Calculated properties

crystal & symmetry & system & theory & remark & electron effective mass m* [m_e] \\
\hline
Mg3ZnGe2Si2O12 & P1 & - & revTPSS & - & 0.38 \\
Pb$_3$SrO$_4$ & No. 65 & - & hybrid DFT (HSE06) & doubtful & 0.14 \\
KAgReBr$_5$Cl & No. 1 & - & DFT (r2SCAN) & doubtful & 1.56 \\
WMo$_2$S$_5$Te & No. 8 & two-dimensional structure, number of layers: 2 & vdW-DF-cx & - & 0.51 \\
MgGa2GeN4 & I-42m & - & mBEEF & - & 0.20 \\
Pb$_7$Se$_6$Te & No. 12 & - & DFT (r2SCAN) & - & 0.15 \\
Ti2Pt2GaSb & I-42d & - & WC & doubtful & 0.62 \\
Be$_2$SnSiAs$_4$ & No. 82 & - & DFT (PBEsol) & - & 0.29 \\
SnTiO3 & P21/m & - & r2SCAN+rVV10 & doubtful & 3.04 \\
AlGa$_5$Si$_6$P$_6$ & No. 8 & - & DFT-LDA & doubtful & 0.32 \\
Li3SbO4 & P2/c & - & hybrid DFT (HSE06) & - & 0.55 \\
KGaPo2 & I4/mcm & - & HISS & - & 0.24 \\
YTlGeBr$_6$ & No. 149 & - & r2SCAN+SOC & doubtful & 1.13 \\
Mg$_2$CdZnO$_4$ & No. 121 & - & vdW-DF2 & - & 0.26 \\
Mg$_2$Al$_3$GaO$_8$ & No. 166 & - & DFT (PBEsol) & - & 0.35 \\
K$_2$CuCoH$_6$ & No. 164 & - & HLE17 & - & 1.01 \\
Zn$_2$HfO$_4$ & No. 55 & - & DFT (r2SCAN) & - & 0.33 \\
BeHg2PbS4 & P-42m & - & DFT (r2SCAN) & - & 0.27 \\
SrCaNi4F12 & C2/m & - & DFT (r2SCAN) & doubtful & 6.38 \\
MgCu$_2$TiS$_4$ & No. 82 & - & AM05 & doubtful & 1.35 \\
As$_2$Se$_3$ & No. 164 & two-dimensional structure, 1-layer & HSE06+D3 & - & 0.11 \\
Ca$_4$Al$_3$GaO$_{10}$ & No. 8 & - & DFT (PBEsol) & - & 0.44 \\
Cs$_4$CuAgNb$_2$S$_8$ & No. 22 & - & DFT (r2SCAN) & - & 3.39 \\
KHg2AlS4 & I222 & - & HSEsol+SOC & - & 0.29 \\
ZrBrCl & No. 160 & - & r2SCAN+D3(BJ) & - & 0.70 \\
SrGeF$_6$ & No. 166 & - & optB88-vdW & - & 0.63 \\
Tl$_2$ZnSiTe$_4$ & No. 121 & - & DFT (PBEsol) & doubtful: the gap is so narrow that the bands may be inverted & 0.36 \\
Mg$_7$ZnSeTe$_7$ & No. 25 & - & optPBE-vdW & - & 0.18 \\
Hg$_2$Zn$_8$S$_2$Te$_5$Se$_3$ & No. 5 & - & optPBE-vdW & - & 0.05 \\
BaMgBiH & No. 156 & - & HISS & - & 0.24 \\
Re$_2$SeTe$_3$ & P$\bar{1}$, no. 2 & 2D sheet, 1L nanosheet & BEEF-vdW & - & 1.43 \\
Sb$_6$S$_4$Te$_5$ & No. 8 & two-dimensional structure, 1-layer & r2SCAN+rVV10+SOC & - & 0.23 \\